- cubic In₂O₃, Hᵢ–Fᵢ, charge +1, spin 1/2, about C1 symmetry, nucleus: In with 6 O at 2.09 to 2.24 Å, 2.24 Å from the atom with the most spin: HSE06 hybrid DFT (remark: the defect's images may have set the spin's place; the isotropic part lacks core polarization) indium-115 isotropic HFC constant -287 MHz, anisotropic ¹¹⁵In hyperfine interaction constant b (A∥ = a + 2b) -5.86 MHz